First-principles data

compound; space group; system; method; remark; result
reaction SiHCl3* → SiCl3* + H* on Si-terminated PtSi(011) (axes b < a < c) precovered with 3.8 CH3 per nm²; -; 1.58 nm² cell; RPBE//rev-vdW-DF2; -; "transition-state energy referenced to the vapor-phase reactant 0.50 eV; transition-state energy relative to that on the clean surface, both referenced to the gas phase -0.07 eV"
amorphous InGaZnO4 of low density (4.75 g/cm³); -; "Zn atom (bonded to 4 O; 3.20 Å from the defect) at two interstitial H from a split H2 (charge 0; as one H on metal and a hydroxyl; the metals nearest to either H are Zn at 1.9 Å, In at 1.9 Å, Ga at 2.4 Å, In at 2.5 Å and Zn at 3.2 Å)"; LAK on r2SCAN geometries; "such values missed their lab check; a learned potential made the glass"; ⁶⁷Zn NMR quadrupolar coupling parameter C_Q 34.7 MHz
Rh; Fm-3m; in tension along [211], other stresses relaxed; r²SCAN; "not checked against measurements; run without spin, though a magnetic state lies lower at the highest stress; in r2SCAN an instability sets in before the peak"; engineering strain at the peak of the tensile stress–strain curve 15 %
substrate-free HfO2 film with a thickness of 6 cation layers, cut parallel to the (001) plane of the polar Pca21 crystal; -; polar axis c, with 2 HCl taken up on each face per 26 Å² cell, faces named by its polarization as cut; r2SCAN+rVV10; "not checked against measurements; the film left that phase as it relaxed, and what it became depends on the search"; "excess stress per surface in the direction of the 5.01 Å cell edge (positive values tensile) -2.57 N/m; excess stress per surface transverse to the 5.01 Å cell edge (positive values tensile) -2.29 N/m"
N on O's site near the interface of amorphous HfO2 on amorphous InGaZn4O7; -; 5.5 Å into the amorphous HfO2 from interface 2, at a site bonded to 4 Hf; HSE06; one site in one model; "total spin magnetic moment (q = +3) 2 μ_B; minimum bond length at the N atom (N–O bond), charge state +3 1.236 Å; atomic charge of N in the intrinsic atomic orbital basis, charge state +3 -0.11 e; max. Hirshfeld spin per atom (N, q = +3) 1.16 μ_B"
Si; -; oxygen-gold pair (O_{i}–Au_{Si}), net spin 0 μB at charge +1 and 1 μB at charge 0; DD-r2SCAN; such values missed their lab check; "full width at half maximum of the emission band at 0 K for electron capture at charge +1 0.10 eV; FWHM at 0 K of the luminescence from hole capture by a centre of charge 0 0.09 eV"
GaN; -; indium-cadmium pair (In_{Ga}–Cd_{Ga}), charge +1, spin 1, about C1 symmetry, nucleus: In with 4 N at 2.10 to 2.12 Å, part of the defect, 5.15 Å from the atom with the most spin; HSE06; -; "e²Qq/h of ¹¹⁵In 100 MHz; EFG asymmetry parameter η 0.07; net spin within the atom's Voronoi cell -0.002 electrons; atomic s spin population ρs (PAW sphere) -0.006 electrons; PAW-sphere p spin population of the atom -0.002 electrons; atomic d spin population ρd (PAW sphere) 0.008 electrons"
α-cristobalite SiO2 (101) with a trimethylsiloxy grafting density of 2.4 nm⁻² and a surface OH density of 2.4 nm⁻²; -; "O atom (in CH2O; bonded to C, and to Si of the surface; accepting an H bond from O) of reacted HCHO (turned into C2H5O (with CH3 from the slab, on Si)), coverage 0.61 per nm²"; HSE06 ΔSCF on r2SCAN+rVV10 geometries; "its lab check passed, but had no case like this; one of several forms of this termination; other products may be lower"; "binding energy Eb of the oxygen 1s level with respect to the vacuum level of the surface without adsorbates (calibrated to one measured line) 537.14 eV; oxygen 1s core-electron binding energy shift (ΔCEBE) from the same level in the substrate -0.09 eV"
single-layer WSe2; -; etch step O3(g) → O (on 1 Se) + O2 (near the surface, with no covalent bond to it) (O3 breaking its O-O bond), 1.51 nm² cell; HSE06-D3(BJ)//r2SCAN+rVV10; "not checked against measurements; a spin crossing wasn't calculated; its electronic state is in doubt"; "activation energy from the adsorbed state 0.90 eV; reverse activation barrier, Ea,rev 2.22 eV; overall barrier (largest rise from any state to a later one) 0.90 eV"
As vacancy in the interfacial region of pseudomorphic Al0.25Ga0.75As on GaAs(001); -; 3.5 Å into the GaAs from interface 1, at a site bonded to 4 Ga; HSE06; "one site in one model; a metastable level; the defect moves or rebonds away from this site; not converged with the cell's size; this method missed its lab check"; "Fermi level position above the Al0.25Ga0.75As VBM where the stable charge state changes between -2 and -3 0.86 eV; (-2/-3) charge transition level below the CBM of Al0.25Ga0.75As 0.71 eV"
bixbyite In2O3; Ia-3; interstitial O next to interstitial O, charge -2, C1 symmetry, local vibrational mode: the 2nd highest of 5; HSE06 at r2SCAN's lattice; its lab check passed, but had no case like this; harmonic vibrational frequency (80-site supercell, single k-point) 725 1/cm
amorphous indium-zinc oxide (2:1 In:Zn); -; "O atom (bonded to 4 In; 3.93 Å from the defect) at an O vacancy holding one H (charge +1; as H on metal; the missing O was bonded to 3 In and 1 Zn; nearest metals Zn at 2.0 Å, In at 2.1 Å, In at 2.2 Å, In at 2.8 Å and In at 3.5 Å)"; LAK on r2SCAN geometries; "such values missed their lab check; a learned potential made the glass"; C_Q (e²qQ/h) of ¹⁷O 0.52 MHz
AlN(0001), with three F for every four top Al atoms; -; "surface Al atom (bonded to 3 N; 1.8 Å below the adsorbate-free surface's top heavy atom; one of 2 alike) beside intact adsorbed aniline, coverage 1.00 per nm²"; r2SCAN ΔSCF on r2SCAN+rVV10 geometries; "its lab check passed, but had no case like this; the slab has an unscreened polarization field; the slab's own field lowers the top's lines by roughly 0.55 eV against the substrate's; its calibration, in a metal, may not carry over; a bond of the surface opens"; binding energy Eb of the aluminum 2p3/2 level with respect to the vacuum level of the surface without adsorbates (calibrated to one measured line) 80.60 eV
amorphous gallium-zinc oxide (1:5 Ga:Zn); -; "Zn atom (bonded to 4 O; 3.35 Å from the defect) at interstitial H (charge -1; as a hydroxyl; nearest metals Zn at 2.2 Å, Zn at 2.4 Å, Zn at 2.4 Å, Zn at 2.4 Å and Zn at 2.8 Å)"; r²SCAN; "not checked against measurements; a learned potential made the glass; it may ionize in a larger cell; metals trap two of the electrons, and in HSE06 such forms are almost never as stable as charge +1; includes a lasting rearrangement of the glass; without the cell's charged background, about 0.2 eV higher per unit of positive charge; with the core hole its sign may differ"; "Zn 1s binding energy shift without final-state effects, relative to the Zn average in the defect-free film -0.18 eV; initial-state Zn 1s core-level binding energy shift relative to the same atom in the defect-free structure 0.18 eV"
Nb(CH3)2F3···Al(CH3)2F product complex formed by gas-phase ligand exchange between Nb(CH3)F4 and Al(CH3)3; -; singlet; PW6B95-D3(BJ)//ωB97X-D3(BJ); not checked against measurements; enthalpy change from the free reactants at 298 K -143.8 kJ mol⁻¹
monoclinic ZrO2; -; silicon-niobium pair (Si_{Zr}–Nb_{Zr}), charge -1, spin 1, about C1 symmetry, nucleus: O with 3 Zr at 2.15 to 2.22 Å and 1 Nb at 2.30 Å, 2.3 Å from the atom with the most spin; HSE06; -; PAW-sphere p spin population of the atom 0.003 electrons
amorphous In-Ga-Zn-O (In:Ga:Zn = 1:4:1); -; Zn atom (bonded to 5 O at 1.91 to 2.22 Å), defect-free, quenched sample 5; r²SCAN; "such values missed their lab check; a learned potential made the glass"; "⁶⁷Zn NMR quadrupolar coupling parameter C_Q -14.6 MHz; EFG asymmetry parameter η 0.78"
substitutional Cl on the O site in amorphous In-Ga-O (In:Ga = 1:5); -; at an O site originally bonded to Ga at 1.83 Å, Ga at 1.95 Å, Ga at 1.95 Å; HSE06 (relaxed in HSE06); "a learned potential made the glass; not checked against measurements; one site in one model; includes a lasting rearrangement of the glass"; Fermi level, counted upwards from the conduction band minimum, at which the ion takes two electrons and parts into a neutral O vacancy and a distant ion (charge +1) 1.01 eV
surface reaction Co(CH2CHCH2)(CO)3* → Co(CH2CHCH)(CO)3* + H* over Si-terminated CoSi2(111) with a preadsorbed H density of 8.1 per nm²; -; 1.49 nm² cell; r2SCAN+rVV10//rev-vdW-DF2; "the same calculation in rev-vdW-DF2 missed its lab check on clean surfaces' barriers; the layer has a lower arrangement that the search missed; the barrier may be far too high, as the path may not begin at the reactant's lowest pose; any barrier to entering the layer is left out"; transition-state energy referenced to the vapor-phase reactant -0.45 eV
amorphous SiO2 with one OH group per six Si atoms (Si36O75H6 model); -; reaction Si-OH + HBr → Si-Br + H2O of one molecule with one Si-OH bond, at one 1.61 Å bond picked as typical, with the attacked Si bonded to 4 O, and the leaving O to 1 H and 1 Si at an angle of 121° to the bond; r2SCAN on r2SCAN+rVV10 geometries; "not checked against measurements; the glass is a bond-switching model; includes a lasting rearrangement of the glass"; initial-state energy (molecule next to the bond) referenced to the free gas and the bare glass -0.12 eV
cassiterite (SnO2); -; calcium atom occupying a tin lattice site (Ca_{Sn}), charge +1, spin 3/2, about Cs symmetry, nucleus: Ca with 6 O at 2.16 to 2.36 Å, part of the defect, 2.29 Å from the atom with the most spin; HSE06; "the ground state is unsure; the isotropic part lacks core polarization"; "principal ⁴³Ca hyperfine coupling smallest in magnitude 2.76 MHz; Ca-43 hyperfine principal value with the intermediate modulus 2.95 MHz; largest-magnitude principal value of the ⁴³Ca hyperfine tensor 3.11 MHz"
amorphous In-Ga-Zn-O (In:Ga:Zn = 3:1:1); -; "O atom (bonded to 4 In; 3.67 Å from the defect) at interstitial H (charge +1; as a hydroxyl; nearest metals Ga at 2.4 Å, In at 2.6 Å, Ga at 2.6 Å, In at 2.9 Å and In at 2.9 Å)"; HSE06 on r2SCAN geometries; "such values missed their lab check; a learned potential made the glass"; C_Q (e²qQ/h) of ¹⁷O 2.23 MHz
β-Si3N4(0001) surface terminated with 6.0 NH2 and 6.0 NH per nm²; -; band of the rock of NH2 bonded to Si (2 modes per cell) at the reacting site before the step N-H* + SiMe3Cl → N-SiMe3* + HCl, 1.5 nm² cell; PBEsol; "not checked against measurements; rough, from few k-points"; IR band intensity per simulation cell (sum over both field directions parallel to the surface) 280 km/mol
a free-standing (100) film of 6 cation layers cut from β (C2/m) Ga2O3; -; indexed on a 12.2 × 3.0 × 5.8 Å cell, 2×1 cell, bare, doped with 2 Mg for Ga and 1 O vacancy per 35 Å² cell, dopants in the outermost cation layer; PBEsol on r2SCAN+rVV10 geometries; not checked against measurements; "solution energy (taking up rock-salt MgO and giving off β-Ga2O3) 0.620 eV per Mg; change in vacuum-level offset upon doping (face nearer the dopants minus far face) -0.31 eV"
orthorhombic Mo2C; Pbcn, #60; lithium atom occupying a molybdenum lattice site (Li_{Mo}), rich limits set by the pure elements or spontaneous vacancies, ignoring other compounds; r²SCAN; not checked against measurements; "dissolution energy of Li from bulk Li (Mo-rich) 0.60 eV; dissolution energy of Li from bulk Li (C-rich) 0.35 eV"
amorphous In-Ga-Zn oxide (In:Ga:Zn = 1:3:6); -; "O atom (bonded to 1 In, 1 Ga and 1 Zn; 3.88 Å from the defect) at interstitial H (charge +1; as a hydroxyl; nearest metals Zn at 2.5 Å, Ga at 2.7 Å, In at 2.8 Å, Zn at 3.0 Å and Zn at 3.1 Å)"; r²SCAN; "such values missed their lab check; a learned potential made the glass"; "C_Q (e²qQ/h) of ¹⁷O 5.56 MHz; EFG asymmetry parameter η 0.14"
tetragonal HfSiO4; I4_1/amd, #141; iron interstitial migration, path: the lowest for long-range travel along one line, charge +3; HSE06; not checked against measurements; "migration energy barrier 0.38 eV; activation volume for migration (positive when the barrier increases with pressure) 1.0 Å^3"
initially bare Si0.5Ge0.5(100), with buckled dimers (p(2×2)), after adsorbing 9.8 Br per nm²; -; removal of one surface atom as GeBr4(g), 1.23 nm² cell; RPBE//r2SCAN+rVV10; "not checked against measurements; a rebuilt layer, which a real surface needn't reach; an upper bound; one random arrangement of the alloy"; lowest removal energy found among the sites, with any ligands supplied by the surface 1.50 eV
self-trapped holes (a peroxide at charge +2) in amorphous In-Ga-Zn oxide (In:Ga:Zn = 5:1:3); -; on atoms within a few Å of an O site at the top of the valence band, originally bonded to Zn at 1.89 Å, In at 2.07 Å, In at 2.24 Å, In at 2.24 Å; HSE06; "a learned potential made the glass; not checked against measurements, and a related check on crystals missed; a single hole may be bound too weakly; one site in one model"; "(+2/+1) defect level below the bottom of the conduction band 0.82 eV; (+2/+1) defect level above the top of the valence band 1.10 eV"
amorphous In-Ga-Zn-O (In:Ga:Zn = 2:3:1); -; "Zn atom (bonded to 4 O; 3.89 Å from the defect) at an O vacancy (charge +2; the missing O was bonded to 1 In and 2 Ga; nearest metals Ga at 2.0 Å, In at 2.0 Å, Ga at 3.0 Å, Ga at 3.1 Å and Ga at 3.5 Å)"; r²SCAN; "not checked against measurements; a learned potential made the glass; without the cell's charged background, about 0.2 eV higher per unit of positive charge; with the core hole its sign may differ"; "Zn 1s binding energy shift without final-state effects, relative to the Zn average in the defect-free film -0.12 eV; initial-state Zn 1s core-level binding energy shift relative to the same atom in the defect-free structure -0.05 eV"
clean (110)-oriented InAs surface; -; reaction Bi (adatom) + As (top layer) → Bi (top layer) + As (adatom) (incorporation of an adatom), 1.57 nm² cell; r2SCAN+rVV10; -; "net Bader charge of the Bi adatom 0.06 e; net Bader charge of the top-layer Bi atom -0.26 e"
gaseous Bi(OtBu)3; -; name: tris(tert-butoxo)bismuth; binary-encounter-Bethe (BEB) theory on G0W0 levels//ωB97X-D3(BJ); not checked against measurements; electron energy E_max at peak ionization cross section 74 eV